formula & space group & method & result & lab value \\
\hline
Sr$_{2}$Ga$_{2}$O$_{5}$ & Ima2, no. 46 & r2SCAN & density 5.49 g/cm³; energy above competing phases 25 meV/atom; cohesive energy 5.18 eV/atom & - \\
YAlSe$_{2}$Cl$_{2}$ & P2/c, no. 13 & r2SCAN & density 3.19 g/cm³; energy above competing phases 21 meV/atom; cohesive energy 4.43 eV/atom & - \\
RbLi2ErBr4Cl2 & C2 & r2SCAN+rVV10 & density 3.52 g/cm³; energy above competing phases 22 meV/atom & - \\
Nb2AsSe2 & P63/mmc & r2SCAN & density 6.78 g/cm³; energy above competing phases 7 meV/atom; states at Fermi level 0.56 per eV per atom & - \\
RbBa$_{2}$Bi$_{2}$O$_{7}$ & I4/mmm, no. 139 & r2SCAN & density 7.20 g/cm³; energy above competing phases 15 meV/atom; cohesive energy 4.32 eV/atom; states at Fermi level 0.10 per eV per atom & - \\
Cs$_{2}$HgSnSe$_{2}$S$_{2}$ & C2/c, no. 15 & r2SCAN & density 4.84 g/cm³; energy above competing phases 9 meV/atom; cohesive energy 2.92 eV/atom & - \\
ordered Ga$_{1.25}$Al$_{0.75}$Se$_{3}$ & R3m, no. 160 & r2SCAN+rVV10 & density 4.97 g/cm³; energy above competing phases 25 meV/atom; cohesive energy 3.72 eV/atom & - \\
SrWMoO$_{7}$ & P2$_{1}$/c, no. 14 & r2SCAN & density 5.05 g/cm³; energy above competing phases 52 meV/atom; cohesive energy 6.06 eV/atom & - \\
PtGeSe & P2$_{1}$3, no. 198 & r2SCAN+rVV10 & density 10.46 g/cm³; energy above competing phases 21 meV/atom; cohesive energy 4.90 eV/atom & PtGeSe (orthorhombic, Pca21): density 10.52 g/cm³ (X-ray density) \\
TbCuS2 & P21/c & r2SCAN & density 6.38 g/cm³; energy above competing phases -20 meV/atom & - \\
ordered Cd$_{0.25}$Zn$_{0.75}$Te & I$\bar{4}$2m, no. 121 & r2SCAN & density 5.65 g/cm³; energy above competing phases 6 meV/atom; cohesive energy 2.38 eV/atom & - \\
BaSn4 & Cmcm & r2SCAN & density 6.63 g/cm³; energy above competing phases 97 meV/atom; cohesive energy 3.34 eV/atom; states at Fermi level 0.49 per eV per atom & - \\
As$_{2}$Te$_{2}$Se & P2$_{1}$/c, no. 14 & r2SCAN+rVV10 & density 5.50 g/cm³; energy above competing phases 31 meV/atom; cohesive energy 2.79 eV/atom & - \\
NaZnSb & P4/nmm & r2SCAN & density 4.80 g/cm³; energy above competing phases 9 meV/atom; cohesive energy 2.11 eV/atom; states at Fermi level 0.08 per eV per atom & - \\
ScZr$_{3}$Pd$_{8}$Pt$_{4}$ & I4/mmm, no. 139 & r2SCAN & density 12.62 g/cm³; energy above competing phases -14 meV/atom; states at Fermi level 0.09 per eV per atom & - \\
SrCa3Bi2O2 & Fmm2 & rev-vdW-DF2 & density 5.32 g/cm³; energy above competing phases 125 meV/atom; states at Fermi level 0.11 per eV per atom & - \\